First-principles data

orthorhombic K₃LaO₃ (space group Imma, orthorhombic) was studied in r²SCAN, where its ΔEf equals -2.09 eV atom⁻¹.
Mg2Pd3Ag3 (space group Pmmm) was studied in r²SCAN, where its unscreened Drude ħω_p equals 5.65 eV, its minimum unscreened plasma energy over polarizations equals 5.45 eV, its Q_LSP (−ε′/ε″) at 633 nm equals 0.59, its solar-weighted absorptance of an optically thick sample equals 32 %, its VLT (10 nm film) equals 30 % and its energy width ΔE of the hyperbolic window equals 0.00 eV.
monoclinic Fr₂ThO₃ (space group C2/m, monoclinic) was studied in r²SCAN shifted to the HSE06 gap, where its static refractive index n(0) equals 1.95, its ε∞ equals 3.79, its RI at 589 nm equals 1.99, its long-wavelength refractive-index anisotropy equals 0.038, its optical birefringence at 589 nm equals 0.037 and its V-number equals 34.
Within r²SCAN, rhombohedral Rb₂PaTe₃O₁₂ (space group R3̄m, rhombohedral) is found to have a partial DOS of Pa 6d states at EF per eV and Pa atom of 0.045, a partial DOS of Pa 5f states at EF per eV and Pa atom of 0.19, a partial DOS of Te 5s states at EF per eV and Te atom of 0.15, a partial DOS of Te 5p states at EF per eV and Te atom of 0.016 and a partial DOS of O 2p states at EF per eV and O atom of 0.045.
Within r²SCAN+U, triclinic Sc₇V₉O₂₄ (space group P1, triclinic) is found to have a C11 of 318 GPa, a C12 of 137 GPa, a C13 of 135 GPa, a C22 of 318 GPa, a C23 of 139 GPa and a C33 of 306 GPa.
Y3BC3 (space group Cmcm) was studied in r²SCAN, where its dip position in the reflection spectrum equals 410 nm and its reflectivity at the dip equals 28 %.
orthorhombic C₈H₄N₄O₂Pb (space group C222₁, orthorhombic) was studied in r²SCAN+rVV10, where its mean Bader basin volume V_Bader of Pb equals 25.0 Å^3, its mean Bader basin volume V_Bader of C equals 10.0 Å^3, its mean Bader basin volume V_Bader of O equals 14.2 Å^3, its mean Bader basin volume V_Bader of N equals 13.5 Å^3 and its mean Bader basin volume V_Bader of H equals 6.4 Å^3.
Within r²SCAN+rVV10, Tl5AcSe4 (space group C2/m) is found to have an electron density-of-states effective mass of 1.0 m_0, an effective density of states at the conduction band edge at 300 K of 2.6e+19 per cm³, an energy separation between the two lowest conduction bands of 0.93 eV, a hole effective mass mp* of 0.41 m_0, an effective hole mass for density of states calculations of 0.68 m_0 and an effective valence band density of states (300 K) of 1.4e+19 per cm³.
Within r²SCAN+rVV10, LaAuSb (space group Cm) is found to have a shortest Au–Sb bond length of 2.66 Å and a shortest La–Au bond length of 3.05 Å.
KCu4(AsO4)3 (space group C2/c) was studied in r²SCAN, where its effective hole mass along the crystallographic c axis equals 1.9 m_0, its hole effective mass perpendicular to the bc plane equals 17 m_0 and its hole eff. mass (b direction) equals 44 m_0.
Within r²SCAN, hexagonal La₃Pt₂In₃ (space group P6̄2m, hexagonal) is found to have an interband part of Im ε(ω) at a photon energy of 3 eV of 11 and an interband part of Im ε(ω) at a photon energy of 5 eV of 7.2.
Within r²SCAN, ScZrRuZn (space group P4mm) is found to have a ΔEf of -0.53 eV atom⁻¹.
tetragonal Na₂MgB₄N₄H₂₀ (space group I4₁/a, tetragonal) was studied in r²SCAN + spin-orbit coupling, where its Eg (r2SCAN+SOC) equals 5.60 eV.
tetragonal PtInTeO₆ (space group P4₂nm, tetragonal) was studied in r²SCAN, where its ΔEf equals -1.07 eV atom⁻¹.
monoclinic Rb₂NaIn₃Br₆ (space group C2/m, monoclinic) was studied in r²SCAN+rVV10 shifted to the HSE06 gap, where its index of refraction along b at a wavelength of 589 nm equals 2.04, its refractive index at 589 nm in a direction 31° from the a axis equals 2.05 and its refractive index at 589 nm at 12° to the c axis equals 2.06.
triclinic C₁₈H₁₆B₂F₈N₄ (space group P1̄, triclinic) was studied in r²SCAN+rVV10 shifted to the HSE06 gap, where its refractive index at 589 nm for light polarized at 29° to b equals 1.50, its refractive index at 589 nm at 50° to the c axis equals 1.88 and its refractive index at 589 nm in a direction 24° from the a axis equals 2.51.